With ωB97M-V//r2SCAN+rVV10, we obtain for the reaction O-SiH(NMe2)2* → O-SiH(NMeCH2)* + HNMe2 (hydrogen transfer between ligands; following O-H* + SiH(NMe2)3 → O-SiH(NMe2)2* + HNMe2; the grafted Si is bonded to one O of the surface) on α-cristobalite SiO2(101) with 4.9 Q3 silanols (single Si-OH) per nm² (A = 1.63 nm² per surface cell) (remark: not checked against measurements; a lower path may exist) an activation barrier of 2.70 eV.
With rev-vdW-DF2//r2SCAN+rVV10, we obtain for the etch step (*Si)2(*SiCl)SiCl + HCl(g) → (*Si)2SiCl2 + *SiHCl (HCl breaking the Si-Si dimer bond; biaxially strained by +2%) on Si(100)-(2×1):Cl with one Cl per dimer atom (simulation cell of 1.23 nm²) (remark: r2SCAN+rVV10 missed its lab check on barriers; a lower path may exist) an activation barrier (from the adsorbed state) of 1.45 eV, a transition-state energy (relative to the separated reactants) of 1.31 eV, a reverse barrier of 1.60 eV and an overall barrier (largest rise from any state to a later one) of 1.45 eV.
With rev-vdW-DF2//r2SCAN+rVV10, we obtain for the reaction [C4H9S]* + Hf(NMe2)4 → NMe2* + [C4H9S]Hf(NMe2)3 (Hf(NMe2)4 = tetrakis(dimethylamido)hafnium) at a full inhibitor layer of butanethiol (bound by BuSH → C4H9S* + ½ H2; 5.6 per nm²), less one molecule per cell, on clean (100) surface of TiN (A = 1.78 nm² per cell) (remark: not checked against measurements; from a constrained structure, not a true saddle; its electronic state is in doubt; the reference layer relaxed to a lower form) an activation barrier (from the adsorbed state) of 3.65 eV.
With r2SCAN+rVV10, we obtain for the reaction CH3* + H* → CH4(g) (recombinative desorption) at two neighbouring rebonded atoms at a step's foot (Si-CH3 and Ge-H) on otherwise clean, 2×1-reconstructed (001) face of silicon with rebonded steps of type SB (A = 4.73 nm² per surface cell) (remark: this method missed its lab check on barriers; its electronic state is in doubt; the steps were kept buckled, though a level form with spins is lower in some methods) an activation barrier of 2.58 eV.